Simulation summary

orthorhombic BaCa3Co2Na2N2 (Fmmm, no. 69)
functional: SevenNet-0 (machine-learned potential)
formation energy per atom: -0.16 eV/atom